Calculated properties

formula; symmetry; system; theory; remark; surface energy γ [J m-2]
Mg2SiO4; P-3m1; (11-21) facet; r2SCAN meta-GGA; may be polar; 1.64
Al2CaAs2O7; R32; (11-20) facet; r2SCAN meta-GGA; -; 0.82
EuLi2GeSe4; I-42m; (101) facet; r2SCAN meta-GGA; -; 0.50
Zr2Se; Pnnm; (110) facet; r2SCAN meta-GGA; -; 1.38
InMgLi; P3m1; (10-12) facet; r2SCAN meta-GGA; perhaps lowered by a distortion; 0.60
RuPb2CaO6; P21/c; (11-1) facet; r2SCAN meta-GGA; -; 0.66
Ga2SrB2O7; Cmcm; (111) facet; r2SCAN meta-GGA; -; 1.09
W5Ta7; Cmmm; (041) facet; r2SCAN meta-GGA; -; 3.17
aluminate sodalite Al6Cd4O12Te; -; (111) facet; r2SCAN meta-GGA; may be polar; 1.45
Pd2PbO4; I41/a; (110) facet; r2SCAN meta-GGA; -; 1.22
NiTeO4; P21/c; (10-1) facet; r²SCAN+U; -; 1.14
Zr3O3N2; Cmcm; (023) facet; r²SCAN+rVV10; -; 1.35